DFT results

[HSE06 (partly with r²SCAN force constants) + T-matrix and Boltzmann transport] 2H-aluminum nitride, Be(Al), charge -1, no free-carrier scattering, averaged over directions (remark: the same calculation in r2SCAN missed its lab check on dopants that give free carriers; the defect's scattering is probably a little low): defect density required to reduce the lattice thermal conductivity by 10% at room temperature = 3.1e+19 cm⁻³, defect density required to reduce the lattice thermal conductivity by 50% at room temperature = 4.8e+20 cm⁻³
[HSE06] sapphire (aluminum oxide), Br diffusing interstitially, path: the lowest for long-range travel, charge +1 (remark: not checked against measurements): migration barrier E_m = 1.62 eV
[r²SCAN+rVV10] SiH4 adsorbed on Cu(100), with half a layer of Cl in fourfold hollows (c(2×2)), coverage 0.99 per nm², intact: net charge of the adsorbed species by Bader partitioning = 0.00 e, work function change upon adsorption = 0.01 eV
[scalar-relativistic ωB97M-V] single gas-phase pair of neutral Xe and Ta atoms, lowest electronic state found, classical scattering by the repulsive part of the potential, by centre-of-mass energy (remark: not checked against measurements): momentum-transport cross section for collisions at 100 eV = 6.04 Å², momentum-transport cross section for collisions at 300 eV = 3.80 Å², momentum-transport cross section for collisions at 1000 eV = 2.14 Å², momentum-transport cross section for collisions at 3000 eV = 1.20 Å²
[transition-state theory with Eckart tunneling on PBE0-D3(BJ)//ωB97X-D3(BJ)] gas-phase ligand-exchange reaction TaI₅ + SiH₂Cl₂ → TaHI₄ + SiHCl₂I (remark: not checked against measurements): log10(k_∞/cm³ molecule⁻¹ s⁻¹) at 100 °C = -23.0, log10(k_∞/cm³ molecule⁻¹ s⁻¹) at 200 °C = -21.4, log10(k_∞/cm³ molecule⁻¹ s⁻¹) at 300 °C = -20.4, log10(k_∞/cm³ molecule⁻¹ s⁻¹) at 400 °C = -19.6
[optB88-vdW//rev-vdW-DF2] H₂* → 2 H* on O-precovered Rh(111) (11.9 O/nm²), 1.01 nm² cell (remark: not checked against measurements): Δ_rE for separately adsorbed species = -0.07 eV
[B3LYP-D4/C-PCM with no outer waters] [Bi(C₂H₈NO)(OH)(H₂O)₅]³⁺ complex in water, distorted pentagonal bipyramidal, singlet, ligand bound by 1 alcohol OH, protonated at amine N and coordinated alcohol O; ligand, in any protonation state: ethanolamine: bond length from Bi to the ligand's alcohol OH = 2.519 Å, Bi–O(hydroxo) bond length = 2.145 Å, shortest Bi–O(aqua) bond length = 2.473 Å, length of the longest bismuth–water bond = 2.823 Å
[dielectric-dependent range-separated hybrid r²SCAN] Re on Mo's site beside an adatom of H in free-standing monolayer 2H-MoSe2 (remark: the defect holds the carrier little better than the perfect sheet does; the same atoms are lower as another defect; such values missed their lab check): ε(0/-) − E_v = 2.53 eV, E_c − ε(0/-) = -0.09 eV, (0/-1) charge transition level relative to the vacuum level = -3.46 eV